Relaxed structures from a DFT study of interstitial B near the interface of Si4O5N2 on Si(001)

They can include metastable forms and reference structures, such as a clean host or a free molecule. Learned potentials proposed many of the starting structures, and made any amorphous part.

A periodic cell (BH6N22O54Si154, net moment 1 μB), relaxed in r2SCAN:
237
Lattice="11.5491 0 0 0 11.5491 0 -0.5436 -0.5228 28.8671" pbc="T T T"
O 4.519 5.942 0.005
O 10.914 7.29 0.125
B 4.353 4.623 0.272
O 0.416 11.327 0.32
O 3.326 11.266 0.369
Si 9.254 3.887 0.523
Si 4.403 7.484 0.497
Si 10.322 11.43 0.518
Si 2.08 3.529 0.57
Si 4.973 11.228 0.637
Si 9.49 7.454 0.996
Si 2.177 7.611 1.047
Si 1.861 11.33 1.151
Si 5.67 3.568 1.262
O 5.562 7.903 1.585
Si 9.597 1.819 1.792
Si 1.842 5.501 2.027
Si 9.583 9.571 1.974
Si 5.559 1.476 2.138
Si 1.909 1.826 2.214
Si 9.428 5.528 2.247
Si 5.57 9.471 2.196
Si 1.813 9.42 2.432
Si 5.868 5.348 2.623
Si 7.653 1.68 3.298
Si 11.407 1.868 3.393
Si 11.468 5.542 3.448
Si 7.631 9.567 3.38
Si 3.731 5.551 3.542
Si 3.762 1.72 3.622
Si 11.343 9.451 3.557
Si 3.753 9.478 3.702
Si 7.745 5.641 3.812
Si 11.402 7.486 4.845
Si 7.627 11.42 4.816
Si 11.4 11.455 4.789
Si 7.622 3.564 4.858
Si 3.756 3.667 4.935
Si 11.435 3.682 4.881
Si 3.74 7.484 4.921
Si 7.636 7.68 4.899
Si 3.715 11.398 4.998
Si 5.701 3.656 6.244
Si 1.778 7.516 6.221
Si 5.686 7.545 6.239
Si 1.736 11.407 6.224
Si 5.703 11.403 6.221
Si 9.523 11.411 6.209
Si 9.52 3.632 6.257
Si 1.801 3.655 6.255
Si 9.529 7.556 6.271
Si 1.756 9.47 7.548
Si 1.778 1.742 7.612
Si 5.669 1.741 7.605
Si 9.521 1.732 7.631
Si 1.786 5.602 7.598
Si 5.694 5.606 7.585
Si 9.479 5.597 7.591
Si 5.658 9.479 7.583
Si 9.534 9.498 7.594
Si 3.723 1.731 8.932
Si 3.736 5.617 8.936
Si 3.688 9.49 8.891
Si 7.585 9.484 8.936
Si -0.114 1.729 8.992
Si 7.576 1.736 8.963
Si -0.14 5.607 8.963
Si 7.578 5.612 8.977
Si -0.112 9.493 8.962
Si 3.691 -0.179 10.305
Si 7.557 -0.172 10.347
Si -0.131 3.663 10.31
Si 3.717 3.658 10.271
Si 7.552 3.661 10.293
Si -0.128 7.572 10.296
Si 3.692 7.585 10.266
Si 7.567 7.572 10.297
Si -0.113 -0.174 10.373
Si 9.471 3.625 11.624
Si 5.625 3.67 11.641
Si 9.498 7.598 11.64
Si 5.612 7.652 11.62
Si 1.814 -0.179 11.731
Si 5.593 -0.171 11.679
Si 9.491 -0.165 11.703
Si 1.806 3.639 11.652
Si 1.786 7.547 11.675
Si 9.505 5.6 12.842
Si 5.555 5.684 12.852
Si 5.58 1.748 13.029
Si 1.78 5.572 12.972
Si 1.775 1.749 13.087
Si 9.465 1.752 13.07
Si 1.832 9.447 13.101
Si 5.635 9.514 13.121
Si 9.472 9.484 13.087
Si 7.536 5.765 14.038
Si -0.196 5.428 14.251
Si 3.712 5.662 14.316
Si 7.495 1.716 14.386
Si -0.132 9.412 14.407
Si -0.167 1.703 14.453
Si 3.696 1.808 14.457
Si 3.733 9.45 14.54
Si 7.573 9.62 14.518
Si 7.33 3.851 15.28
Si -0.122 7.355 15.528
Si 7.531 7.543 15.582
Si -0.181 -0.245 15.814
Si 3.739 -0.11 15.826
Si -0.259 3.609 15.841
Si 3.619 3.803 15.76
Si 3.734 7.467 15.873
Si 7.623 -0.02 16.059
Si 9.066 3.853 16.741
Si 5.629 4.445 16.798
Si 9.481 7.08 16.765
Si 5.772 6.797 16.931
Si 1.683 6.878 16.929
Si 1.746 0.175 17.026
H 1.739 1.674 17.035
Si 1.702 4.375 17.066
Si 5.58 -0.048 17.313
N 9.266 5.426 17.396
Si 9.674 -0.044 17.469
O 8.301 2.757 17.775
O 1.357 7.853 18.22
O 5.357 10.111 18.221
O 6.046 3.961 18.348
N 5.641 1.35 18.416
N 9.746 7.628 18.409
O 10.233 1.123 18.515
O 6.244 6.989 18.493
O 9.454 10.233 18.454
Si 6.898 2.6 18.6
O 1.968 3.718 18.554
Si 9.661 6 18.935
Si 1.824 -0.049 19.359
O 11.096 5.428 19.434
Si 9.356 8.932 19.411
N 3.542 -0.099 19.605
O 3.389 8.673 19.569
Si 4.407 9.942 19.555
Si 1.779 8.38 19.683
Si 4.524 1.327 19.771
Si 7.094 7.063 19.871
Si 10.844 1.331 20.023
N 1.022 1.492 19.951
Si 1.898 3.045 20.03
N 7.769 8.66 20.005
N 1.157 9.996 20.048
O 7.4 2.314 20.102
N 8.428 5.91 20.097
N 3.465 2.53 20.558
O 1.314 7.103 20.665
O 7.54 -0.307 20.789
Si 0.397 5.705 20.795
O 10.338 9.026 20.752
O 5.386 9.706 20.82
O 10.561 -0.001 20.883
O 10.122 2.51 20.882
H 6.098 6.838 20.919
O 1.284 4.301 20.969
Si 6.992 9.743 21.062
Si 7.032 1.178 21.221
Si -0.145 10.202 21.16
N 5.352 1.157 21.32
Si 8.949 5.643 21.703
Si 3.864 1.604 22.046
N 10.675 5.901 21.976
H 2.878 0.521 22.058
O 8.586 4.153 22.217
Si 9.225 2.672 22.251
O 7.976 1.642 22.448
O 8.043 6.694 22.545
O 7.299 9.281 22.598
O 0.481 10.399 22.65
Si 7.194 7.83 23.313
O 5.606 7.444 23.351
O 10.151 2.44 23.546
O 3.953 2.017 23.619
H 1.186 4.885 23.631
Si 10.865 6.255 23.647
O 10.659 7.839 23.974
Si 0.962 10.895 24.138
N 0.782 5.611 24.209
O 2.489 -0.104 24.305
H 7.016 4.424 24.338
O 3.194 8.099 24.306
O 9.603 5.585 24.437
O 0.036 0.57 24.645
Si 4.678 7.542 24.673
Si 3.56 0.989 24.857
Si 10.448 1.676 24.936
N 7.787 7.776 24.922
N 0.822 9.475 25.077
N 7.076 4.98 25.18
Si 8.347 6.117 25.313
Si 10.842 8.768 25.297
O 4.886 0.246 25.409
O 4.596 6.075 25.395
Si 2.153 8.516 25.503
O 9.742 9.932 25.458
O 9.169 0.933 25.601
Si 1.307 5.588 25.843
N 5.336 8.667 25.795
O 2.449 4.448 25.931
O 2.967 1.906 26.047
O 10.912 2.815 25.973
Si 7.013 8.859 26.045
N 7.238 10.588 26.076
Si 5.707 5.173 26.185
O 1.809 7.089 26.201
Si 8.87 11.038 26.271
O 10.869 7.864 26.632
O 2.901 9.463 26.57
Si 5.87 -0.068 26.681
Si 3.3 3.337 26.74
N 5.029 3.686 26.76
N 8.847 6.173 26.93
N 0.041 5.236 26.978
Si 4.373 9.138 27.124
O 6.288 1.317 27.41
Si -0.457 3.623 27.351
Si 10.455 6.485 27.392
O 6.267 6.004 27.486
O 7.397 8.375 27.557
N 5.053 10.524 27.878
O 9.234 11.037 27.855
Si 6.019 2.828 27.965
Si 7.614 6.796 27.96
O 4.212 7.901 28.117
O 0.451 2.65 28.276
O 7.492 3.433 28.277
N 2.872 3.308 28.39
O 9.863 3.835 28.357
H 1.124 7.324 28.552

A periodic cell (BH6N22O54Si154, net moment 1 μB), relaxed in r2SCAN:
237
Lattice="11.5491 0 0 0 11.5491 0 -0.5436 -0.5228 28.8671" pbc="T T T"
O 10.939 7.265 0.14
O 0.4 11.29 0.328
O 3.309 11.265 0.346
Si 2.239 3.588 0.369
Si 10.307 11.398 0.5
Si 9.365 3.814 0.564
O 5.21 6.007 0.589
Si 4.596 7.504 0.618
Si 4.957 11.232 0.622
Si 5.22 3.265 0.772
Si 2.283 7.404 0.78
B 1.875 5.421 0.915
Si 9.499 7.429 0.982
Si 1.851 11.29 1.144
Si 9.569 1.777 1.819
O 5.483 8.048 1.873
Si 5.404 5.213 2.044
Si 9.55 9.558 1.958
Si 5.493 1.459 2.117
Si 1.843 1.898 2.113
Si 9.333 5.517 2.231
Si 1.822 9.25 2.345
Si 5.52 9.646 2.293
Si 1.609 5.666 2.738
Si 7.581 1.72 3.262
Si 11.387 1.902 3.379
Si 7.338 5.602 3.429
Si 7.607 9.639 3.389
Si 11.346 9.458 3.512
Si 3.67 1.779 3.572
Si 3.72 5.676 3.685
Si 3.665 9.571 3.734
Si 11.119 5.673 3.753
Si 7.486 3.647 4.745
Si 7.477 7.618 4.73
Si 7.573 -0.068 4.812
Si 11.373 -0.067 4.76
Si 11.34 3.674 4.943
Si 3.611 -0.056 5.004
Si 3.693 3.694 4.952
Si 3.728 7.615 5.011
Si 11.262 7.638 4.994
Si 1.662 -0.088 6.249
Si 5.631 -0.104 6.199
Si 9.473 -0.088 6.183
Si 5.643 3.679 6.241
Si 9.371 3.69 6.218
Si 1.738 3.704 6.273
Si 1.718 7.576 6.254
Si 5.67 7.609 6.27
Si 9.319 7.603 6.252
Si 1.713 1.792 7.631
Si 5.614 1.769 7.604
Si 9.429 1.785 7.604
Si 1.732 5.65 7.612
Si 5.643 5.64 7.578
Si 9.397 5.643 7.575
Si 1.698 9.524 7.572
Si 5.619 9.543 7.595
Si 9.399 9.549 7.577
Si 3.671 1.766 8.936
Si 3.692 5.65 8.937
Si 11.338 5.648 8.95
Si 3.641 9.528 8.897
Si 11.34 9.519 8.931
Si 7.513 1.762 8.973
Si 11.351 1.792 8.976
Si 7.518 5.642 8.983
Si 7.513 9.556 8.976
Si -0.185 -0.137 10.341
Si 3.652 -0.144 10.311
Si -0.185 3.709 10.311
Si 3.678 3.691 10.275
Si 7.508 3.691 10.298
Si -0.184 7.609 10.284
Si 3.654 7.618 10.266
Si 7.519 7.609 10.295
Si 7.504 -0.121 10.386
Si 1.764 3.671 11.647
Si 5.586 3.699 11.649
Si 9.428 3.657 11.633
Si 9.453 7.625 11.638
Si 5.573 7.679 11.623
Si 1.756 -0.153 11.707
Si 5.543 -0.137 11.703
Si 9.451 -0.13 11.715
Si 1.741 7.575 11.661
Si 9.473 5.631 12.849
Si 5.529 5.714 12.858
Si 5.55 1.78 13.045
Si 1.751 5.602 12.969
Si 1.742 1.772 13.075
Si 9.441 1.782 13.079
Si 1.8 9.473 13.087
Si 5.606 9.535 13.129
Si 9.443 9.506 13.085
Si 7.509 5.793 14.049
Si -0.218 5.449 14.251
Si 3.688 5.687 14.319
Si 7.475 1.739 14.394
Si -0.155 9.425 14.399
Si -0.185 1.72 14.454
Si 3.664 1.826 14.458
Si 3.704 9.464 14.538
Si 7.552 9.632 14.522
Si 7.324 3.875 15.289
Si -0.127 7.373 15.529
Si 7.526 7.561 15.604
Si -0.185 -0.236 15.806
Si 3.729 -0.098 15.822
Si -0.263 3.625 15.838
Si 3.606 3.823 15.757
Si 3.73 7.483 15.887
Si 7.624 -0.012 16.053
Si 9.07 3.868 16.74
Si 5.621 4.455 16.805
Si 9.488 7.092 16.778
Si 1.678 6.892 16.935
Si 1.741 0.17 17.029
H 1.722 1.669 17.047
Si 5.778 6.805 16.959
Si 1.698 4.387 17.067
Si 5.587 -0.051 17.297
N 9.291 5.434 17.407
Si 9.682 -0.051 17.468
O 8.311 2.76 17.762
O 1.36 7.863 18.231
O 5.381 10.104 18.204
O 6.049 3.955 18.347
N 5.656 1.346 18.397
N 9.787 7.631 18.418
O 10.256 1.11 18.508
O 1.982 3.71 18.543
O 6.284 6.964 18.517
O 9.47 10.228 18.459
Si 6.909 2.596 18.587
Si 9.717 6.001 18.943
Si 1.85 -0.063 19.361
O 11.155 5.435 19.44
Si 9.392 8.931 19.423
Si 4.44 9.93 19.544
N 3.569 -0.114 19.59
O 3.423 8.661 19.552
Si 1.814 8.374 19.691
Si 4.549 1.312 19.756
N 1.055 1.482 19.942
Si 7.15 7.04 19.89
Si 10.876 1.32 20.011
Si 1.934 3.031 20.018
N 7.807 8.645 20.013
O 7.415 2.302 20.085
N 8.502 5.904 20.118
N 1.197 9.988 20.073
N 3.5 2.516 20.541
O 1.376 7.091 20.672
O 7.574 -0.322 20.786
O 10.137 2.509 20.835
Si 0.464 5.691 20.802
O 10.374 9.029 20.765
O 5.42 9.691 20.808
O 10.609 -0.002 20.895
H 6.161 6.805 20.943
O 1.344 4.285 20.966
Si 7.026 9.729 21.064
Si 7.057 1.165 21.206
Si -0.103 10.198 21.187
N 5.378 1.129 21.3
Si 9.038 5.631 21.725
Si 3.897 1.588 22.032
N 10.772 5.86 22.009
H 2.894 0.52 22.05
Si 9.264 2.649 22.22
O 8.652 4.142 22.227
O 7.997 1.644 22.428
O 8.129 6.689 22.547
O 7.341 9.266 22.599
O 0.517 10.382 22.684
Si 7.261 7.809 23.311
O 5.673 7.425 23.353
O 10.224 2.35 23.469
O 4.016 2.001 23.598
H 1.313 4.734 23.679
Si 11.001 6.151 23.696
O 10.84 7.736 24.048
Si 1.032 10.88 24.169
O 2.561 -0.114 24.319
H 7.133 4.364 24.293
N 0.905 5.447 24.27
O 3.261 8.082 24.323
O 9.69 5.526 24.435
O 0.114 0.558 24.681
Si 4.74 7.502 24.673
Si 3.634 0.992 24.855
Si 10.485 1.641 24.894
N 7.871 7.736 24.912
N 7.154 4.946 25.118
N 0.912 9.467 25.124
O 4.642 6.011 25.343
Si 8.428 6.07 25.294
Si 10.941 8.73 25.333
O 4.958 0.233 25.4
O 9.821 9.887 25.436
O 9.21 0.876 25.536
Si 2.229 8.477 25.534
N 5.41 8.604 25.813
O 10.851 2.842 25.888
Si 1.394 5.513 25.929
O 3.065 1.936 26.022
Si 7.091 8.809 26.031
N 7.3 10.528 26.032
Si 5.783 5.124 26.119
O 1.849 7.044 26.193
Si 8.927 10.994 26.231
O 2.545 4.447 26.334
Si 5.96 -0.098 26.651
N 5.173 3.64 26.728
O 10.915 7.874 26.699
O 2.987 9.339 26.662
Si 3.48 3.242 26.909
N 8.906 6.116 26.924
N 0.036 5.214 26.953
Si 4.489 9.086 27.166
O 6.521 1.278 27.301
Si -0.361 3.565 27.284
O 6.331 6.002 27.384
Si 10.499 6.465 27.401
O 7.492 8.349 27.544
O 9.261 11.026 27.826
O 0.811 2.646 27.91
Si 6.15 2.756 27.903
Si 7.662 6.759 27.925
N 5.113 10.531 27.878
O 4.463 7.879 28.224
O 7.535 3.428 28.417
O 10.034 3.551 28.401
H 1.19 7.568 28.461
N 3.284 2.844 28.587

A periodic cell (BH6N22O54Si154, charge +1), relaxed in r2SCAN:
237
Lattice="11.5491 0 0 0 11.5491 0 -0.5436 -0.5228 28.8671" pbc="T T T"
O 4.583 6.277 0.078
O 10.829 7.259 0.145
Si 3.985 7.808 0.183
O 0.394 11.338 0.298
O 3.302 11.267 0.325
Si 10.297 11.427 0.496
Si 2.219 3.608 0.64
Si 9.32 3.861 0.562
Si 4.955 11.262 0.574
Si 5.245 3.334 0.823
Si 9.407 7.452 1.008
Si 1.871 7.745 0.971
Si 1.841 11.386 1.118
B 5.362 6.495 1.179
O 5.237 7.913 1.453
Si 9.565 1.789 1.804
Si 1.817 5.579 1.985
Si 9.552 9.568 1.96
Si 5.5 1.459 2.101
Si 1.844 1.865 2.212
Si 9.416 5.508 2.242
Si 5.512 9.513 2.161
Si 5.72 5.052 2.382
Si 1.763 9.505 2.448
Si 7.6 1.645 3.265
Si 7.58 9.48 3.337
Si 11.36 1.845 3.405
Si 11.446 5.552 3.435
Si 3.679 5.514 3.516
Si 3.707 1.686 3.604
Si 11.291 9.457 3.567
Si 7.595 5.444 3.665
Si 3.717 9.46 3.692
Si 7.535 7.526 4.784
Si 11.371 7.477 4.832
Si 7.548 11.359 4.767
Si 11.348 11.446 4.805
Si 7.588 3.477 4.873
Si 3.696 3.629 4.923
Si 11.404 3.676 4.865
Si 3.722 7.449 4.893
Si 3.669 11.376 4.995
Si 5.651 3.619 6.234
Si 9.49 3.605 6.247
Si 1.751 7.492 6.2
Si 5.652 7.504 6.22
Si 9.448 7.487 6.189
Si 1.692 11.38 6.225
Si 5.656 11.371 6.211
Si 9.448 11.379 6.181
Si 1.758 3.632 6.254
Si 1.727 9.438 7.538
Si 9.463 9.44 7.535
Si 1.744 1.716 7.61
Si 5.627 1.709 7.598
Si 9.475 1.697 7.613
Si 1.759 5.582 7.589
Si 5.659 5.571 7.576
Si 9.439 5.57 7.574
Si 5.626 9.442 7.565
Si 3.688 1.704 8.932
Si 3.706 5.591 8.932
Si 11.374 5.586 8.947
Si 11.38 9.448 8.917
Si 3.658 9.459 8.883
Si 7.548 9.454 8.922
Si -0.156 1.698 8.976
Si 7.538 1.717 8.955
Si 7.545 5.588 8.969
Si -0.162 3.637 10.294
Si 3.691 3.634 10.268
Si 7.525 3.64 10.288
Si -0.16 7.548 10.283
Si 7.538 7.548 10.291
Si 3.668 7.56 10.264
Si -0.151 11.333 10.344
Si 3.667 11.341 10.3
Si 7.529 11.352 10.334
Si 1.778 3.619 11.642
Si 9.447 3.606 11.619
Si 5.601 3.653 11.639
Si 5.589 7.632 11.619
Si 9.472 7.578 11.635
Si 1.78 -0.209 11.713
Si 5.572 -0.192 11.676
Si 9.464 -0.189 11.693
Si 1.757 7.528 11.667
Si 9.486 5.581 12.84
Si 5.539 5.666 12.853
Si 5.567 1.73 13.027
Si 1.759 5.553 12.966
Si 1.753 1.725 13.072
Si 9.448 1.73 13.062
Si 1.814 9.428 13.098
Si 5.62 9.495 13.123
Si 9.453 9.465 13.085
Si 7.52 5.751 14.041
Si -0.212 5.414 14.251
Si 3.695 5.65 14.314
Si -0.181 1.688 14.448
Si 7.484 1.704 14.387
Si 3.679 1.791 14.447
Si -0.148 9.397 14.407
Si 3.719 9.437 14.542
Si 7.56 9.605 14.523
Si 7.328 3.839 15.29
Si -0.127 7.341 15.529
Si 7.527 7.527 15.588
Si -0.181 -0.256 15.813
Si 3.738 -0.118 15.827
Si -0.268 3.595 15.84
Si 3.609 3.788 15.754
Si 3.731 7.452 15.879
Si 7.622 -0.03 16.064
Si 9.063 3.846 16.756
Si 5.619 4.431 16.801
Si 9.483 7.07 16.774
Si 5.776 6.783 16.947
Si 1.679 6.865 16.933
Si 1.747 0.168 17.028
H 1.732 1.667 17.027
Si 1.695 4.361 17.064
Si 5.58 -0.051 17.323
N 9.278 5.417 17.418
Si 9.681 -0.044 17.473
O 8.297 2.749 17.785
O 1.361 7.83 18.233
O 5.353 10.102 18.22
O 6.035 3.948 18.35
N 5.65 1.335 18.44
N 9.762 7.629 18.412
O 10.241 1.125 18.516
O 6.271 6.968 18.506
O 9.474 10.234 18.462
Si 6.896 2.595 18.614
O 1.963 3.709 18.552
Si 9.686 6.003 18.95
Si 1.835 -0.051 19.363
Si 9.378 8.934 19.418
O 11.114 5.435 19.467
N 3.55 -0.104 19.625
O 3.399 8.665 19.572
Si 4.412 9.937 19.56
Si 1.79 8.373 19.688
Si 4.532 1.319 19.798
Si 7.123 7.068 19.883
Si 10.853 1.331 20.025
N 1.032 1.488 19.956
Si 1.909 3.041 20.031
N 7.786 8.671 20.005
N 1.167 9.991 20.045
O 7.395 2.333 20.122
N 8.471 5.933 20.13
N 3.474 2.532 20.562
O 1.338 7.103 20.688
O 7.542 -0.289 20.794
Si 0.43 5.7 20.819
O 10.358 9.025 20.764
O 5.398 9.705 20.821
O 10.569 -0.003 20.885
O 10.134 2.511 20.887
H 6.134 6.846 20.939
O 1.318 4.301 20.977
Si 7.005 9.756 21.054
Si 7.037 1.194 21.241
Si -0.124 10.209 21.163
N 5.357 1.172 21.358
Si 8.999 5.652 21.732
N 10.737 5.876 22.039
H 2.9 0.544 22.101
Si 3.865 1.644 22.07
O 8.607 4.167 22.23
Si 9.241 2.684 22.255
O 7.995 1.653 22.462
O 8.09 6.694 22.583
O 7.314 9.29 22.592
O 0.531 10.438 22.643
O 5.62 7.444 23.332
Si 7.211 7.839 23.297
O 3.905 2.13 23.63
O 10.164 2.485 23.558
H 1.503 5.195 23.69
Si 10.931 6.218 23.718
O 10.684 7.81 24.009
Si 0.979 10.946 24.137
H 7.022 4.43 24.35
O 3.175 8.094 24.29
O 2.477 0.015 24.371
N 0.859 5.606 24.354
O 9.652 5.571 24.502
O 0.02 0.588 24.637
Si 4.681 7.579 24.639
Si 3.546 1.131 24.9
Si 10.48 1.728 24.94
N 7.796 7.799 24.913
N 0.813 9.504 25.056
N 7.075 5.016 25.172
Si 8.356 6.141 25.301
Si 10.839 8.796 25.289
O 4.91 0.387 25.387
O 4.581 6.123 25.386
O 9.748 9.972 25.419
Si 2.154 8.574 25.48
O 9.209 1 25.639
N 5.349 8.763 25.706
O 11.015 2.85 25.964
Si 1.356 5.662 26.005
Si 7.03 8.918 25.996
N 7.263 10.642 26.006
O 3.018 2.044 26.134
Si 8.893 -0.466 26.241
Si 5.704 5.228 26.17
O 1.864 7.191 26.316
O 2.482 4.576 26.439
O 2.909 9.65 26.419
Si 5.955 0.062 26.601
O 10.833 7.932 26.663
N 5.093 3.75 26.798
N 8.809 6.207 26.938
Si 3.402 3.367 27.026
N -0.006 5.322 27.012
Si 4.384 9.381 26.959
O 6.547 1.418 27.251
Si -0.372 3.666 27.335
O 6.231 6.112 27.449
Si 10.402 6.542 27.396
O 7.386 8.454 27.526
N 5.065 10.705 27.806
O 9.217 11.027 27.836
Si 6.109 2.848 27.908
Si 7.58 6.875 27.931
O 4.182 8.196 28.018
O 0.779 2.898 28.163
O 9.931 3.607 28.336
O 7.459 3.539 28.473
H 0.766 7.617 28.543
N 3.229 3.031 28.754

A periodic cell (BH6N22O54Si154, charge +1), relaxed in r2SCAN:
237
Lattice="11.5491 0 0 0 11.5491 0 -0.5436 -0.5228 28.8671" pbc="T T T"
O 10.891 7.286 0.155
O 0.392 11.338 0.271
O 3.305 11.33 0.299
Si 4.37 7.563 0.374
Si 10.299 11.412 0.489
Si 9.33 3.829 0.577
Si 4.949 11.239 0.596
Si 2.214 3.571 0.667
O 6.465 5.806 0.812
Si 5.246 3.267 0.866
Si 2.136 7.523 0.944
Si 9.497 7.456 1.068
Si 1.845 11.331 1.093
O 5.307 7.98 1.678
Si 9.572 1.77 1.815
Si 1.795 5.497 2.032
Si 9.566 9.585 1.985
Si 5.495 1.41 2.132
Si 1.845 1.804 2.209
Si 5.759 5.115 2.223
Si 5.499 9.547 2.187
Si 9.392 5.488 2.255
Si 1.829 9.385 2.335
Si 7.601 1.658 3.272
Si 7.579 9.54 3.345
Si 11.371 1.835 3.409
Si 3.739 5.597 3.415
Si 11.424 5.53 3.451
Si 11.367 9.432 3.513
Si 3.706 1.71 3.613
Si 7.549 5.481 3.659
Si 3.704 9.539 3.698
Si 11.381 7.478 4.82
Si 7.537 7.569 4.77
Si 7.573 11.386 4.787
Si 11.384 11.422 4.78
Si 7.587 3.504 4.859
Si 3.761 3.698 4.856
Si 11.412 3.666 4.872
Si 3.735 7.501 4.853
Si 3.654 11.42 5.022
Si 5.665 3.632 6.231
Si 9.494 3.62 6.239
Si 1.806 3.674 6.21
Si 1.771 7.506 6.177
Si 5.653 7.526 6.202
Si 9.452 7.504 6.173
Si 1.691 11.408 6.244
Si 5.662 11.387 6.209
Si 9.481 11.385 6.172
Si 1.736 9.449 7.53
Si 9.473 9.45 7.529
Si 5.636 1.723 7.596
Si 9.493 1.71 7.601
Si 1.764 1.762 7.593
Si 1.774 5.604 7.573
Si 5.667 5.593 7.562
Si 9.449 5.589 7.561
Si 5.63 9.456 7.559
Si 3.698 1.721 8.928
Si 7.553 1.726 8.945
Si -0.163 5.603 8.933
Si 3.717 5.607 8.923
Si -0.159 9.46 8.911
Si 3.665 9.472 8.879
Si 7.555 9.466 8.914
Si -0.138 1.736 8.963
Si 7.554 5.604 8.957
Si 7.538 -0.185 10.327
Si -0.154 3.662 10.293
Si 3.7 3.651 10.264
Si 7.536 3.653 10.277
Si -0.151 7.562 10.277
Si 3.676 7.573 10.259
Si 7.546 7.561 10.284
Si -0.137 11.358 10.325
Si 3.673 11.355 10.294
Si 1.786 3.635 11.64
Si 9.453 3.623 11.615
Si 5.612 3.665 11.632
Si 5.597 7.643 11.615
Si 9.48 7.59 11.63
Si 1.786 -0.194 11.707
Si 5.579 -0.179 11.669
Si 9.477 -0.172 11.681
Si 1.765 7.54 11.663
Si 9.491 5.596 12.839
Si 5.546 5.677 12.85
Si 5.573 1.742 13.021
Si 1.765 5.566 12.965
Si 1.759 1.739 13.069
Si 9.455 1.744 13.057
Si 1.818 9.441 13.093
Si 5.625 9.507 13.117
Si 9.462 9.48 13.076
Si 7.526 5.761 14.042
Si -0.207 5.425 14.251
Si 3.701 5.659 14.312
Si -0.176 1.699 14.445
Si 7.489 1.714 14.384
Si 3.685 1.802 14.445
Si -0.143 9.408 14.405
Si 3.724 9.448 14.538
Si 7.566 9.617 14.517
Si 7.331 3.848 15.289
Si -0.124 7.352 15.53
Si 7.53 7.539 15.587
Si -0.18 -0.245 15.813
Si 3.742 -0.109 15.826
Si -0.265 3.605 15.84
Si 3.614 3.797 15.754
Si 3.734 7.463 15.876
Si 7.622 -0.02 16.063
Si 9.065 3.853 16.756
Si 5.623 4.44 16.802
Si 9.483 7.078 16.773
Si 5.777 6.793 16.945
Si 1.683 6.872 16.932
Si 1.75 0.177 17.028
H 1.736 1.676 17.035
Si 1.699 4.368 17.064
Si 5.58 -0.044 17.326
N 9.275 5.425 17.419
Si 9.68 -0.035 17.473
O 8.298 2.759 17.792
O 1.365 7.834 18.236
O 5.354 10.112 18.231
N 5.649 1.342 18.448
O 6.036 3.956 18.354
N 9.758 7.636 18.415
O 10.237 1.134 18.521
O 6.266 6.978 18.509
O 9.47 10.243 18.465
Si 6.896 2.603 18.618
O 1.966 3.719 18.558
Si 9.682 6.01 18.95
Si 1.833 -0.046 19.362
Si 9.374 8.942 19.418
O 11.109 5.44 19.469
N 3.547 -0.098 19.635
O 3.398 8.671 19.584
Si 4.411 9.943 19.568
Si 1.788 8.378 19.691
Si 4.53 1.325 19.804
Si 7.118 7.075 19.882
Si 10.85 1.337 20.028
N 1.029 1.494 19.96
Si 1.907 3.046 20.034
N 7.784 8.675 20.013
N 1.164 9.996 20.047
O 7.396 2.334 20.127
N 8.466 5.938 20.132
N 3.47 2.537 20.573
O 1.33 7.109 20.692
O 7.54 -0.288 20.812
Si 0.427 5.704 20.819
O 10.352 9.03 20.767
O 5.396 9.709 20.833
O 10.563 0.003 20.886
O 10.135 2.514 20.903
H 6.136 6.852 20.945
O 1.313 4.304 20.984
Si 7.002 9.757 21.064
Si 7.033 1.197 21.247
Si -0.131 10.213 21.16
N 5.354 1.178 21.367
Si 8.991 5.65 21.73
N 10.727 5.866 22.038
H 2.896 0.542 22.11
Si 3.86 1.644 22.077
O 8.595 4.167 22.239
Si 9.234 2.685 22.263
O 7.986 1.657 22.471
O 8.089 6.688 22.601
O 7.312 9.284 22.605
O 0.514 10.438 22.645
Si 7.21 7.834 23.306
O 5.62 7.448 23.356
O 3.899 2.123 23.645
O 10.14 2.493 23.582
H 1.399 4.974 23.685
Si 10.934 6.184 23.715
O 10.706 7.772 24.034
Si 0.953 10.946 24.139
N 0.852 5.534 24.327
O 3.178 8.092 24.274
O 2.445 0.022 24.372
H 7.145 4.325 24.443
O 9.645 5.551 24.509
O -0.012 0.58 24.644
Si 4.665 7.569 24.65
Si 3.538 1.106 24.903
N 7.779 7.776 24.935
Si 10.44 1.71 24.955
N 0.805 9.504 25.055
N 7.1 5.001 25.196
Si 8.376 6.146 25.313
Si 10.843 8.781 25.299
O 4.886 0.321 25.358
O 4.579 6.08 25.367
O 9.732 9.941 25.415
Si 2.147 8.568 25.464
O 9.161 0.964 25.621
N 5.315 8.661 25.808
O 10.957 2.813 26.008
Si 1.352 5.629 25.975
Si 6.995 8.88 26.024
N 7.235 10.588 26.001
Si 5.681 5.146 26.086
O 3.05 2.015 26.162
O 1.831 7.165 26.238
Si 8.866 11.047 26.237
O 2.494 4.558 26.421
O 2.91 9.616 26.417
Si 5.91 -0.003 26.59
O 10.831 7.926 26.677
N 5.09 3.751 26.85
N -0.005 5.297 26.992
N 8.819 6.194 26.958
Si 3.381 3.347 27.052
Si 4.339 9.308 27.06
O 6.499 1.374 27.192
Si -0.362 3.648 27.36
Si 10.44 6.532 27.417
O 6.182 6.068 27.52
O 7.357 8.414 27.555
N 5.058 10.667 27.817
O 9.192 10.999 27.831
Si 6.12 2.766 27.934
Si 7.684 6.891 28.009
O 0.828 2.886 28.139
O 4.031 8.259 28.212
O 7.528 3.412 28.389
O 9.995 3.641 28.423
H 1.033 7.302 28.49
B 5.292 5.837 28.667
N 3.247 3.105 28.787
